{"compound": "WMo3S2Se4Te2", "space_group": "P3m1, trigonal", "method": "rev-vdW-DF2", "calculated band gap [eV]": 0.00}
{"compound": "Ta8Ge", "space_group": "I4/mmm, tetragonal", "method": "PET-OMat-S (machine-learned potential)", "bulk modulus [GPa]": 180}